r²SCAN+rVV10 predicts that a short-circuited Ru(0001)/wurtzite Zn0.67Mg0.33O(0001)/Ru(0001) capacitor (8 cation planes thick, ordered alloy with zigzag chains of the rarer cation, hcp Ru strained to fit the film, abrupt single-domain model, planes counted from the interface that the polarization points away from) (remark: not checked against measurements) has an out-of-plane polar cation-anion offset in cation plane 1 of 0.61 Å, an out-of-plane polar cation-anion offset in cation plane 2 of 0.63 Å, an out-of-plane polar cation-anion offset in cation plane 3 of 0.63 Å, an out-of-plane polar cation-anion offset in cation plane 4 of 0.63 Å, an out-of-plane polar cation-anion offset in cation plane 5 of 0.63 Å and an out-of-plane polar cation-anion offset in cation plane 6 of 0.63 Å.
r²SCAN+rVV10 predicts that a shorted capacitor of wurtzite GaN (0001) between V(110) electrodes (8 cation planes thick, bcc V strained to fit the film, single domain, planes counted from the interface that the polarization points away from) (remark: not checked against measurements; an interface reacted) has an out-of-plane polar cation-anion offset in cation plane 1 of 1.52 Å, an out-of-plane polar cation-anion offset in cation plane 2 of 0.65 Å, an out-of-plane polar cation-anion offset in cation plane 3 of 0.65 Å, an out-of-plane polar cation-anion offset in cation plane 4 of 0.65 Å, an out-of-plane polar cation-anion offset in cation plane 5 of 0.65 Å and an out-of-plane polar cation-anion offset in cation plane 6 of 0.65 Å.
r²SCAN+rVV10 gives a wurtzite Al0.67Sc0.33N(0001) capacitor with short-circuited Pt(111) electrodes (8 cation planes thick, ordered alloy with zigzag chains of the rarer cation, fcc Pt strained to fit the film, abrupt single-domain model, polarized from bottom to top, with one N vacancy in the layer of cation plane 5 from the bottom, one per 55 Å², neutral cell, planes counted from the interface that the polarization points away from) (remark: not checked against measurements) an out-of-plane polar cation-anion offset in cation plane 1 of 0.39 Å, an out-of-plane polar cation-anion offset in cation plane 2 of 0.46 Å, an out-of-plane polar cation-anion offset in cation plane 3 of 0.46 Å, an out-of-plane polar cation-anion offset in cation plane 4 of 0.45 Å, an out-of-plane polar cation-anion offset in cation plane 5 of 0.51 Å and an out-of-plane polar cation-anion offset in cation plane 6 of 0.55 Å.
r²SCAN+rVV10 predicts that the short-circuited Ru(0001)/Pca2_1-Hf0.5Zr0.5O2(111)/Ru(0001) heterostructure (6 cation planes thick, ordered alloy, hcp Ru strained to fit the film, abrupt single-domain model, polarization counted from cubic fluorite, with Zr in place of all the outermost cations at its top interface, polarized away from the top interface, planes counted from the interface that the polarization points away from) (remark: not checked against measurements) has an out-of-plane polar cation-anion offset in cation plane 1 of 0.17 Å, an out-of-plane polar cation-anion offset in cation plane 2 of 0.19 Å, an out-of-plane polar cation-anion offset in cation plane 3 of 0.18 Å, an out-of-plane polar cation-anion offset in cation plane 4 of 0.18 Å, an out-of-plane polar cation-anion offset in cation plane 5 of 0.18 Å and an out-of-plane polar cation-anion offset in cation plane 6 of 0.23 Å.
r²SCAN+rVV10 gives the short-circuited Ru(0001)/Pca2_1-ZrO2(111)/Ru(0001) heterostructure (6 cation planes thick, hcp Ru strained to fit the film, abrupt single-domain model, polarization counted from cubic fluorite, with 1/2 O added for each outermost cation at its top interface, polarized away from the top interface, planes counted from the interface that the polarization points away from) (remark: not checked against measurements) an out-of-plane polar cation-anion offset in cation plane 1 of 0.17 Å, an out-of-plane polar cation-anion offset in cation plane 2 of 0.15 Å, an out-of-plane polar cation-anion offset in cation plane 3 of 0.16 Å, an out-of-plane polar cation-anion offset in cation plane 4 of 0.16 Å, an out-of-plane polar cation-anion offset in cation plane 5 of 0.16 Å and an out-of-plane polar cation-anion offset in cation plane 6 of 0.21 Å.